Simulation summary

formula & system & theory & remark & formation energy E$_f$ [eV] \\
\hline
2H-S$_2$W & neutral W-on-S antisite defect, 24-atom cell, S-rich & DFT-LDA & doubtful: it includes the strain energy of another functional's geometry & 10.2 \\